Computed values

zinc-blende CdTe (F-43m) (-1.5% biaxial strain in the (110) plane) was studied in PBEsol on HSE06 bands + spin-orbit coupling, where its spherically averaged electron mobility μ_n (300 K) equals 1314 cm² V⁻¹ s⁻¹, its average electron mobility in the strained plane at 300 K equals 1304 cm² V⁻¹ s⁻¹, its electron mobility perpendicular to the strained plane at 300 K equals 1333 cm² V⁻¹ s⁻¹, its orientation-averaged mobility of holes at 300 K equals 154.6 cm² V⁻¹ s⁻¹, its average hole mobility in the strained plane at 300 K equals 188.5 cm² V⁻¹ s⁻¹ and its hole drift mobility perpendicular to the plane of strain (T = 300 K) equals 86.86 cm² V⁻¹ s⁻¹. Experimentally, unstrained CdTe (F-43m) has an electron mobility of 1050 cm²/(V s) (300 K, low field). Experimentally, unstrained CdTe (zinc blende, F-43m) has a hole mobility of 100 cm²/(V s) (approximate).
ordered GaSb0.5P0.5 (P-4m2) was studied in DFT-PBE, where its excess enthalpy over a mechanical mixture of F-43m GaSb and F-43m GaP equals 67.20 meV per atom.